Compound	Case	Functional	Remark	Result
H-free a-SiO_xC_y with 9 at.% C (cell composition Si42C10O64)	reaction Si-O + CH3OH → Si-OCH3 + H-O of one molecule with one Si-O bond, mean over 3 typical bonds	PBE0-D3(BJ) on r2SCAN+rVV10 geometries	barely checked against measurements; the glass is a bond-switching model; probably about 0.2 eV too low, to judge by coupled cluster on molecules; at some sites it includes the molecule's move from another atom, where it may react more easily	barrier to reaction from the molecule's energetically most favourable state beside the bond 2.26 eV
a-SiO2 at a surface coverage of 4.1 OH/nm²	reaction O-H* + O-Ge(OH)3* → (O)2Ge(OH)2* + H2O (condensation; following O-H* + GeCl4 → O-GeCl3* + HCl and then O-GeCl3* + H2O → O-GeCl2(OH)* + HCl and then O-GeCl2(OH)* + H2O → O-GeCl(OH)2* + HCl and then O-GeCl(OH)2* + H2O → O-Ge(OH)3* + HCl; the grafted Ge is bonded to one O of the surface), 1.45 nm² cell	HSE06-D3(BJ)//r2SCAN+rVV10 with a ωB97M-V cluster correction	not checked against measurements; one patch of a glass that a learned potential made	Ea 0.70 eV
Ge(111), with one H on each top Ge atom	etch step (*Ge)GeH2Cl + H2O(g) → *GeH + GeH2Cl(OH)(g) (H2O breaking the last Ge-Ge back bond), 1.25 nm² cell	r2SCAN+rVV10	this method missed its lab check on barriers	energy barrier from the adsorbed reactants to the transition state 1.60 eV; transition-state energy relative to the separated reactants 1.36 eV; reverse barrier height measured from the adsorbed product state 1.16 eV
Si(111), with one CH3 on each top Si atom	etch step (*Si)3Si(CH3) + HF(g) + HF(g) → (*Si)3SiF + CH4(g) + HF(g) (HF replacing CH3, with a second HF as the proton's relay), 1.15 nm² cell	rev-vdW-DF2//r2SCAN+rVV10	r2SCAN+rVV10 missed its lab check on barriers; a lower path may exist	energy barrier from the adsorbed reactants to the transition state 1.94 eV; transition-state energy relative to the separated reactants 1.47 eV; reverse barrier height measured from the adsorbed product state 3.25 eV
LiF surface with (100) orientation	ligand transfer F* + Hacac → acac* + HF, which hands acac to a top Li atom (originally bonded to 5 F), 1.18 nm² cell	r2SCAN+rVV10	this method missed its lab check on barriers; a higher saddle may lie on the way; a lower path may exist; the barrier may be largely the molecule's release from another site; the saddle may be that of another motion	intrinsic activation energy (relative to the adsorbed reactant) 2.14 eV; transition-state energy relative to the separated reactants 1.47 eV
F-terminated wurtzite ZnO(10-10) with 11.9 F/nm²	ligand transfer F* + TiBr4 → Br* + TiFBr3, which hands Br to a top Zn atom (originally bonded to 4 F and 1 O), 1.34 nm² cell	RPBE//r2SCAN+rVV10	r2SCAN+rVV10 missed its lab check on barriers; a higher saddle may lie on the way; a ligand has nearly transferred in the adsorbed state; a lower path may exist; the barrier may be largely the molecule's release from another site; the surface is metastable, as it has a lower form	intrinsic activation energy (relative to the adsorbed reactant) -0.69 eV; overall barrier height with desorption, max(Ej − Ei) for state j after state i 1.28 eV
bare monoclinic HfO2(001)	etch step PF3(g) → F (on 2 Hf) + PF2 (on 1 Hf and 1 O), with the surface's Hf-O parted (PF3 breaking its P-F bond), 1.06 nm² cell	ωB97M-V//r2SCAN+rVV10	not checked against measurements; the surface is metastable, as it has a lower form	intrinsic activation energy (relative to the adsorbed reactant) 0.07 eV; transition-state energy relative to the separated reactants -0.77 eV; reverse activation energy 2.50 eV; highest overall barrier between any state and a later state on the energy profile 0.07 eV
β-Si3N4(0001) bearing 6.0 NH2 groups and 6.0 NH groups per nm²	reaction N-H* + Fe(iPr-amd)2 → N-Fe(iPr-amd)* + HiPr-amd (first ligand exchange; iPr-amd = N,N'-diisopropylacetamidinato), 1.50 nm² cell	rev-vdW-DF2//r2SCAN+rVV10	r2SCAN+rVV10 missed its lab check on barriers	activation barrier from the adsorbed state 0.82 eV; transition-state energy relative to the separated reactants 0.00 eV; E_rev‡, largest minimum-to-saddle rise 0.20 eV; overall kinetic barrier for reaction and desorption (largest cumulative climb between any state and a later one) 1.27 eV